First-principles data

| Compound | Case | Functional | Remark | Ru 3d5/2 binding energy (referenced to the Fermi level, calibrated to one measured line) [eV] | Ru 3d5/2 binding energy shift relative to the substrate peak [eV] |
|---|---|---|---|---|---|
| Ru(0001), with a quarter layer of O in hcp hollows (2×2) | surface Ru atom (bonded to 9 Ru, and to F of the adsorbate; 1.2 Å below the adsorbate-free surface's top heavy atom) beside reacted CF2 (split into CF (on Ru) and F (on Ru)), coverage 0.99 per nm² | PBEsol ΔSCF on r²SCAN+rVV10 geometries | its lab check passed, but had no case like this; other products may be lower | 279.80 | -0.19 |